Simulation summary

A Zn atom (bonded to 4 O; 3.80 Å from the defect) at interstitial H (charge -1; as a hydroxyl; nearest metals In at 2.5 Å, In at 2.5 Å, In at 2.6 Å, Zn at 2.9 Å and Ga at 3.1 Å) in amorphous InGaZnO₄ (a-InGaZnO₄) was studied in HSE06 on r2SCAN geometries (remark: such values missed their lab check; a learned potential made the glass; metals trap two of the electrons, and in HSE06 such forms are almost never as stable as charge +1; includes a lasting rearrangement of the glass; the sign means little, as η is near 1), where its ⁶⁷Zn C_Q equals -27.5 MHz.